Within DFT-LDA, an isolated sheet of CuAlTe2 (copper aluminum ditelluride) (Pm) (3L) is found to have an ionization potential (IP) of 4.7 eV.
The (010) surface of Sr2GaSbP (P21/m) (4.4 Å film) was studied in DFT-LDA, where its ionization potential (IP) equals 3.4 eV.
MgCd4S3Se2 (11-20) (R3m) (thickness t = 6.3 Å) was studied in HSE06 hybrid DFT, where its ionization potential (IP) equals 6.3 eV.
Within HSE06 hybrid DFT, Sr2HfPbO6 (010) (P21/c) (thickness t = 8.8 Å) is found to have an ionization potential (IP) of 7.0 eV.
PtSnSe (100) (Pca21) (thickness t = 6.3 Å) was studied in r2SCAN meta-GGA, where its ionization potential (IP) equals 4.5 eV.
RbAuSeS2 (001) (C2/c) (thickness t = 13.7 Å) was studied in r2SCAN+D4, where its ionization potential (IP) equals 5.1 eV.
The (11-20) surface of Sc6TaO12 (R-3) (9.2 Å film) was studied in r2SCAN+rVV10, where its ionization potential (IP) equals 5.5 eV.
Within HISS+SOC, RbLiGeF6 (11-20) (P312) (thickness t = 10.4 Å) is found to have an ionization potential (IP) of 9.2 eV.
The (11-20) surface of Cd3HgS2Se2 (R3m) (8.4 Å film) was studied in DFT-LDA, where its ionization potential (IP) equals 5.8 eV.
Within DFT-LDA, the (010) surface of Ge3Si (Pmc21) (13.7 Å film, hydrogen-capped) is found to have an ionization potential (IP) of 4.3 eV.
Within r2SCAN+D4, the (001) facet of YbBr2 (ytterbium(II) bromide) (Pnnm) (thickness t = 10.6 Å) (remark: 4f levels left out) is found to have an ionization potential (IP) of 6.8 eV.
Rb3AuI2 (100) (I4/mmm) (thickness t = 5.1 Å) was studied in SOGGA, where its ionization potential (IP) equals 5.0 eV.